With PBEsol, we obtain for zb-GaN:Be,Sn with Be on 8.33% and Sn on 8.33% of cation sites (zero pressure, one Ga₄₀Be₄Sn₄N₄₈ SQS) (remark: not checked against measurements) an energy relative to the wurtzite phase of -5.5 meV per formula unit.